When the reaction Al(CH3)* → Al* + CH3* on Al/Ni-terminated NiAl(110) precovered with 12.8 Al per nm² (surface cell area 0.94 nm²) is calculated with r2SCAN+rVV10//rev-vdW-DF2 (remark: the same calculation in rev-vdW-DF2 missed its lab check on clean surfaces' barriers), the activation barrier relative to the adsorbed reactant is 0.69 eV and the ETS(covered) − ETS(clean), both relative to the gas phase is -0.60 eV. When the surface reaction AlH2(N(CH3)2)(ads) → AlH2(ads) + N(CH3)2(ads) on Al3Ta(110) with Al termination is calculated with harmonic transition-state theory on r2SCAN+rVV10//rev-vdW-DF2 (remark: the same calculation in rev-vdW-DF2 missed its lab check on barriers), the log10 k_fwd (s⁻¹) at 200 °C is 2.2, the log10 k_fwd (s⁻¹) at 300 °C is 4.2, the log10 k_fwd (s⁻¹) at 400 °C is 5.6, the log10 of the site-normalized backward rate constant in s⁻¹ at unit coverages, 300 °C is 9.1 and the log10 of the reaction probability per gas-surface collision at 300 °C is 0.0. When a nearest-neighbor V(Zn)–F(O) pair in wurtzite ZnO [P63mc] (net charge -1 e) is calculated with DFT (r2SCAN) (remark: such values missed their lab check, which had only other elements), the initial-state EB(defective) − EB(pristine) for Zn 2p, averaged over 3 atoms 2.5 Å from the defect center is 0.03 eV, the initial-state EB(defective) − EB(pristine) for Zn 2p, averaged over 3 atoms 3.4 Å from the defect center is -0.65 eV, the initial-state EB(defective) − EB(pristine) for Zn 2p, averaged over 2 atoms 3.9 Å from the defect center is -0.68 eV and the initial-state EB(defective) − EB(pristine) for Zn 2p, averaged over 2 atoms 4.2 Å from the defect center is -0.69 eV. We ran r2SCAN+rVV10 on a freestanding (111)-oriented HfO2 thin film 3 cation layers thick, cut from the ferroelectric orthorhombic Pca2_1 phase (Ps along c, 1×2 surface mesh, O²⁻ added to and removed from the positive and negative faces respectively, 1 each per 90 Å² cell) (remark: the same calculation in HSE06 missed its lab check; the k-mesh can miss a band edge) and found that its bulk-based ionization potential (IP) of the positive polar face is 7.49 eV and its ionisation energy from the bulk band edge (polarisation's negative face) is 7.28 eV. When amorphous Mo65Al35 (melt-quenched) is calculated with DFT (PBEsol) (remark: a learned potential made the glass), the density is 7.75 g/cc. We ran PBE0-D3(BJ)//ωB97X-D3(BJ) on the gas-phase dissociative ionization e⁻ + GeMe2F2 → GeMeF2 + CH3⁺ + 2 e⁻ (remark: not checked against measurements) and found that its thermochemical onset at 0 K is 13.40 eV. We ran LAK on r2SCAN geometries on an O atom (bonded to 2 In, 1 Ga and 1 Zn; to 1 In, 1 Ga and 1 Zn without the defect; 2.70 Å from the defect) at interstitial H (charge -1; as H on metal; nearest metals In at 1.8 Å, In at 1.9 Å, In at 2.6 Å, Zn at 3.2 Å and In at 3.6 Å) in amorphous InGaZnO4 (cooled at 270 K/ps) (remark: such values missed their lab check; a learned potential made the glass; usually not the lowest form at this charge; the sign means little, as η is near 1) and found that its C_Q(¹⁷O) is 1.72 MHz. When a nearest-neighbor H(i)–F(O) pair in alpha-quartz SiO2 [P3221] (charge 0, atom: Si with 1 H at 1.44 Å and 3 O at 1.60 to 1.63 Å, 1.4 Å from the defect) is calculated with HSE06 ΔSCF on r2SCAN geometries (remark: such values missed their lab check; the frozen core may make Si's shifts 10 to 20% too large), the binding-energy shift of the Si 2p photoemission peak from its position in the defect-free material is -0.96 eV. We ran r2SCAN-D4//ωB97X-D3(BJ) on the O⁺ + In + 2e⁻ channel in the electron ionization of gas-phase InO (remark: not checked against measurements) and found that its thermochemical onset at 0 K is 17.17 eV. When a regular Hf-O bond near the interface of amorphous HfO2 on amorphous InGaZn4O7 (1.7 Å into the amorphous HfO2 from interface 2, total charge 0, reaction: Hf-O + H2 → Hf-H + H-O) is calculated with HISS + transition-state theory with a kT/h prefactor (remark: one path at one site in one model; not checked against measurements), the log10 kf (kf in s⁻¹, ZPE-corrected) at 125 °C is 8.5, the log10 kf (kf in s⁻¹, ZPE-corrected) at 400 °C is 10.5, the log10 of the ZPE-corrected reverse rate constant in s⁻¹ at 125 °C is 5.4 and the log10 of the ZPE-corrected reverse rate constant in s⁻¹ at 400 °C is 8.7. When the band of the antisymmetric Mo-O stretch of O bonded to three Mo (the lower in wavenumber of 2 such; 8 modes per cell) on Mo(110), with half a layer of O in threefold hollows (2×1) (1.1 nm² cell) is calculated with r2SCAN+rVV10 (remark: such values missed their lab check in r2SCAN+rVV10), the lower end of the band's harmonic frequency range is 374 cm^-1 and the maximum harmonic wavenumber among the band's modes is 399 cm^-1. We ran ωB97M-V/C-PCM//B3LYP-D4 on Ge–H bond oxidation in GeF3-H by aqueous HO2⁻ (3 additional explicit water molecules, 1 M etchant, stepwise oxidation) (remark: this method missed its lab check; no saddle was found, so a constrained structure stands in for it; in ωB97M-V/SMD it lies below a neighboring minimum, so is no barrier from that side) and found that its Gibbs free energy of the first transition state (Ge-O bond formation) relative to the separated reactants at 25 °C is 24.6 kJ mol⁻¹. We ran rev-vdW-DF2 on the reaction HMe-amd* → Me-amd* + H* on Al/Sc-terminated Al3Sc(111) (HMe-amd: N,N'-dimethylacetamidine, Me-amd: N,N'-dimethylacetamidinate) and found that its d(N–H) at the transition state for the bond being cleaved is 1.35 Å, its modulus of the imaginary harmonic frequency of the transition structure on a rigid slab is 1157 cm^-1, its total net Bader charge of the adsorbed species in the TS geometry is -0.87 e and its ZPVE correction to the forward barrier height is -0.16 eV. When the reaction In(NH3)2* + 3 F* → In vacancy + InF3(NH3)2(g) at a top In atom (originally bonded to 3 O and 3 F) on fluorinated bixbyite In2O3(111), with 3.4 F per nm² (1.78 nm² cell) is calculated with RPBE//r2SCAN+rVV10 (remark: not checked against measurements; a state may be metastable), the E_des of the etch product is 1.64 eV. When Si(i) in tantalum nitride Ta3N5 [Cmcm] is calculated with r2SCAN with HSE06 band edges (remark: a further charge may be stable; a lower state may be missing), the highest thermodynamically stable charge state is 4 e and the lowest charge state that is stable is 0.00 e. We ran DFT (PBEsol) on C(i) in fcc Cu (in the energetically most favorable arrangement on its migration route) (remark: this method missed its lab check) and found that its one third of the trace of the isotropic elastic dipole tensor, Tr(P)/3 (positive if the defect expands the lattice) is 9.3 eV. When gaseous SiMe3I (name: iodotrimethylsilane) is calculated with B2GP-PLYP-D3(BJ)//ωB97X-D3(BJ) (remark: not checked against measurements; the ion is at best metastable; a dipole-bound anion wouldn't show in this basis), the adiabatic electron affinity (optimised anion fragmented but still loosely held together) is -0.23 eV. When the reaction cyclo[CH(SiH2)CHCHCHCH]* → (Cp)* + SiH2* on Si-terminated Mo3Si(110) is calculated with harmonic transition-state theory on optB88-vdW//rev-vdW-DF2 (remark: the same calculation in rev-vdW-DF2 missed its lab check on barriers), the log10 k_fwd (s⁻¹) at 200 °C is 10.6, the log10 k_fwd (s⁻¹) at 300 °C is 11.2, the log10 k_fwd (s⁻¹) at 400 °C is 11.6 and the log10 of the site-normalized backward rate constant in s⁻¹ at unit coverages, 300 °C is 9.8. We ran rev-vdW-DF2 on HN(CH3)2 adsorbed on Si-terminated ZrSi2(021) (axes c < a < b) and found that its nearest-neighbour N_ads–Si_surf distance is 2.02 Å and its d_C–N of the adsorbed species is 1.49 Å. When the reaction Mo(HCl)(NH)Cl2* → Mo(NH)Cl2* + HCl* on Mo/N-terminated β-Mo2N(001) is calculated with RPBE//rev-vdW-DF2 (remark: this method puts whole depositions too far uphill), the reaction energy for separately adsorbed reactants and products is -0.12 eV. We ran ωB97M-V//ωB97X-D3(BJ) on gaseous PdOBr (name: bromooxopalladium) and found that its multiplicity of the most stable spin state is 4. When NH3(ads) on Rh(111) with an initial EtCp coverage of 1.9 per nm² (surface cell area 1.57 nm²) is calculated with rev-vdW-DF2, the nearest-neighbour N_ads–Rh_surf distance is 2.16 Å and the d_N–H of the adsorbed species is 1.02 Å. We ran r2SCAN-D4//PBE0-D3(BJ) on the gas-phase reaction [BMe2I]2 → 2 BMe2I (remark: not checked against measurements) and found that its dissociation enthalpy at 298 K is 6.2 kJ mol⁻¹. We ran transition-state theory on rev-vdW-DF2//r2SCAN+rVV10 on the reaction Si2H6(g) → SiH3* + SiH3* (dissociative adsorption; SiH3 goes to the Si adatom and SiH3 to the Si rest atom) at an adatom and the nearest rest atom (bare Si and bare Si) on bare Si(111)-(2×2) surface with adatoms (1.54 nm² surface cell) (remark: r2SCAN+rVV10 missed its lab check on barriers) and found that its log10 of the rate constant in s⁻¹ from the adsorbed state at 800 °C is 9.0 and its log10 of the rate constant in s⁻¹ from the adsorbed state at 1000 °C is 9.4.